Task: estimate the PBEsol result for In substituting for Si in B20 CoSi (space group P213) (1 in 16).
Answer: ΔE_sub 2.79 eV

Q: What does RPBE+D3 give for trigonal Al₆N₃As₂P (space group P31m)?
A: The near-Fermi-level density of states (DOS, window half-width ≈ 0.4 eV) is 0.086 states/eV per atom.

Task: estimate the PBE result for tetragonal NiCoFe₂ (space group P4/mmm).
Answer: net magnetization 1.95 μ_B/atom

Task: estimate the PBEsol result for FeSi-type AlPd(001) (7.4 Å slab).
Answer: near-Fermi-level density of states (DOS, window half-width ≈ 0.2 eV) 0.317 states/eV per atom

Task: estimate the PBE0 result for the Zn_In defect (3-fold site) in rhombohedral InGaO₃ (space group R3) (x_Zn = 25%).
Answer: computed energy of the lowest unoccupied state relative to the highest occupied state 0.000 eV, net μ_spin per cell 1 μB and maximum spin magnetic moment on a single atom 0.164 μB

Q: What does PBEsol give for the (11-20) surface of Tl2TiF6 (space group P-3m1) (8.8 Å film)?
A: The average nearest-neighbour interatomic distance is 2.060 Å, the height difference between the highest and lowest nuclei in the film is 8.498 Å and the minimum nearest-neighbour distance is 1.809 Å.

Task: estimate the PBE0 result for monoclinic Al₂ScInO₆(010) (space group P2₁/c) (7.7 Å slab).
Answer: ionization potential (IP) 7.30 eV

Q: What does PBE+D3(BJ) give for a free-standing 2D crystal of monoclinic ordered Bi₂S₁.₅Te₁.₅ (space group C2/m) (thickness 1 layer)?
A: The ionization potential (IP) is 5.44 eV.

Task: estimate the PBE result for rock-salt zirconium(IV) carbide(001) (14.1 Å slab).
Answer: average nearest-neighbour interatomic distance 2.303 Å, height difference between the highest and lowest nuclei in the film 11.74 Å and minimum nearest-neighbour distance 2.240 Å

Q: What does HSE06 give for a sheet of BiSbSeTe2?
A: The ionization potential (IP) is 5.52 eV.

Task: estimate the MACE-MPA-0 (machine-learned potential) result for monoclinic AgKSiO₃ (space group C2/c).
Answer: formation energy per atom -1.90 eV per atom

Q: What does r2SCAN give for tetragonal MoVC(100) (space group I-4m2) (8.3 Å slab)?
A: The near-Fermi-level density of states (DOS, window half-width ≈ 0.2 eV) is 0.871 states/eV per atom.

Q: What does PBEsol give for the Al_Y⁰ defect in hexagonal AlRu₃YSi (space group P-6m2) (36-site supercell)?
A: The near-Fermi-level density of states (DOS, window half-width ≈ 0.4 eV) is 0.879 states/eV per atom.

Task: estimate the r2SCAN result for orthorhombic ordered Mg₀.₈Zn₀.₂O(010) (space group Immm) (6.3 Å slab).
Answer: surface formation energy 1.04 J/m^2

Task: estimate the HSEsol result for the (10-10) surface of 4H-ZnS (space group P63mc) (6.7 Å film).
Answer: ionization potential (IP) 6.66 eV
When ZnS (phase not stated) is measured, the ionisation energy is 7.6 eV.

Q: What does HSE06@PBE give for a sheet of Mo2S3Se (space group Cm) (2 layers) (remark: doubtful)?
A: The EA is 4.27 eV.